compound	space group	case	theory	remark	result
ordered Zr0.25Ti0.75Pd3	#123	neutral Pd vacancy (V_Pd) (site 4 of 5), 32-atom host supercell	r2SCAN meta-GGA	doubtful: the average over energy may be far from the value at the Fermi level itself, and can even change the other way	DOS near EF (about ±0.4 eV) 0.768 states/eV per atom
Al2CuNiIr2Zr2	#115	neutral Ni antisite on the Al site (Ni_Al), 32-atom host supercell	GGA-PBEsol	-	DOS near EF (about ±0.4 eV) 0.658 states/eV per atom
Ga2CoMn	#123	-	GGA-PBEsol	-	DOS near EF (about ±0.4 eV) 0.538 states/eV per atom; near-EF spin polarization -17.00 %; highest spin moment of any atom 2.391 μ_B
Cu4ZrMg	#216	-	HSE06 hybrid DFT	-	DOS near EF (about ±0.4 eV) 0.362 states/eV per atom
Cu8AgSe6	#148	neutral Cu vacancy (V_Cu) (7-fold site), 30-atom host supercell	GGA-PBEsol	-	DOS near EF (about ±0.4 eV) 0.537 states/eV per atom
W4Ti4C5	#160	B replacing C (B_C) (site 2 of 3), sublattice concentration 1/10	HSE06 hybrid DFT	-	DOS near EF (about ±0.4 eV) 0.299 states/eV per atom
AlZnFe2	#139	neutral Fe antisite on the Al site (Fe_Al), 36-atom host supercell	GGA-PBEsol	-	DOS near EF (about ±0.4 eV) 0.745 states/eV per atom; near-EF spin polarization -53.94 %; total magnetization of the cell 39.55 μ_B; highest spin moment of any atom 2.366 μ_B
B2 AlIr	#221	Li replacing Al (Li_Al), sublattice concentration 1/16	GGA-PBEsol	-	DOS near EF (about ±0.4 eV) 0.128 states/eV per atom